First-principles data

[detailed balance with unit sticking on RPBE//rev-vdW-DF2] Cu(iPr-amd) adsorbed on Al/Cu-terminated θ-CuAl2(101), iPr-amd: N,N'-diisopropylacetamidinate (remark: the same calculation in rev-vdW-DF2 missed its lab check on binding energies): log10 of the desorption rate constant in s⁻¹ (200 °C) = -7.1, log10 of the desorption rate constant in s⁻¹ (300 °C) = -2.4, log10 of the desorption rate constant in s⁻¹ (400 °C) = 0.9
[detailed balance with unit sticking on rev-vdW-DF2] adsorbed Ir(CH2CHCH2)(CO)3 on Ir(100) (remark: this method missed its lab check on binding energies): log10 of the desorption rate constant in s⁻¹ (200 °C) = -34.2, log10 of the desorption rate constant in s⁻¹ (300 °C) = -24.8, log10 of the desorption rate constant in s⁻¹ (400 °C) = -18.2
[detailed balance with unit sticking on optB88-vdW//rev-vdW-DF2] adsorbed AlF3 on Rh(100) (remark: the same calculation in rev-vdW-DF2 missed its lab check on binding energies): log10 of the desorption rate constant in s⁻¹ (200 °C) = 1.5, log10 of the desorption rate constant in s⁻¹ (300 °C) = 3.9, log10 of the desorption rate constant in s⁻¹ (400 °C) = 5.6
[detailed balance with unit sticking on r2SCAN+rVV10//rev-vdW-DF2] CH3CH(CH3)NH2 on Al-terminated NiAl(100) (remark: the same calculation in rev-vdW-DF2 missed its lab check on binding energies): log10 of the desorption rate constant in s⁻¹ (200 °C) = 0.6, log10 of the desorption rate constant in s⁻¹ (300 °C) = 3.4, log10 of the desorption rate constant in s⁻¹ (400 °C) = 5.3
[detailed balance with unit sticking on rev-vdW-DF2] Al(N(CH3)2)2(MeCp) adsorbed on Al-terminated D023-ZrAl3(110) (remark: this method missed its lab check on binding energies): log10 of the desorption rate constant in s⁻¹ (200 °C) = -10.8, log10 of the desorption rate constant in s⁻¹ (300 °C) = -5.2, log10 of the desorption rate constant in s⁻¹ (400 °C) = -1.3
[detailed balance with unit sticking on rev-vdW-DF2] cyclo[CH2CH2CH2CH2CH2]/HfSi(210) (Si termination, b < c < a) (remark: this method missed its lab check on binding energies): log10 of the desorption rate constant in s⁻¹ (200 °C) = 10.7, log10 of the desorption rate constant in s⁻¹ (300 °C) = 11.6, log10 of the desorption rate constant in s⁻¹ (400 °C) = 12.2
[detailed balance with unit sticking on optB88-vdW//rev-vdW-DF2] Al(CH3CH(CH2)CH3)2(Me-amd) adsorbed on Al-terminated RuAl(100), Me-amd: N,N'-dimethylacetamidinate (remark: the same calculation in rev-vdW-DF2 missed its lab check on binding energies): log10 of the desorption rate constant in s⁻¹ (200 °C) = 0.4
[detailed balance with unit sticking on optB88-vdW//rev-vdW-DF2] NO on Al-terminated Ni2Al3(10-11) (remark: the same calculation in rev-vdW-DF2 missed its lab check on binding energies): log10 of the desorption rate constant in s⁻¹ (200 °C) = -28.2, log10 of the desorption rate constant in s⁻¹ (300 °C) = -20.3, log10 of the desorption rate constant in s⁻¹ (400 °C) = -14.7
[detailed balance with unit sticking on rev-vdW-DF2] Al(C2H5)2Cl adsorbed on Al/Cu-terminated η2-CuAl(001) (axes b < c < a) (remark: this method missed its lab check on binding energies): log10 of the desorption rate constant in s⁻¹ (200 °C) = -0.5, log10 of the desorption rate constant in s⁻¹ (300 °C) = 2.7, log10 of the desorption rate constant in s⁻¹ (400 °C) = 4.9